Calculated properties

Compound; Symmetry; Method; DMC correction to the cohesive energy [eV atom⁻¹]
KSrCl3; R-3; diffusion Monte Carlo on cohesion (with LDA's fixed nodes, against r2SCAN+rVV10); -0.09